crystal, space group, case, theory, "interatomic distance d_F–Ga from the defect F, averaged over 3 adjacent Ga atoms [Å]"
wurtzite GaN, P63mc, "F on N's site next to Mn on Ga's site, charge +2, Cs symmetry", HSE06 at r2SCAN's lattice, 2.177